Calculated properties

formula & space group & case & theory & result \\
\hline
La$_8$As$_3$Se$_5$ & R-3m & Te on the Se site (site 1 of 3), 1 of 10 replaced & HSE06 & substitution energy E$_{sub}$ 0.96 eV \\
monoclinic UCu₂P₂O₁₀ & #12 & - & PBEsol & maximum local spin moment 0.611 μB \\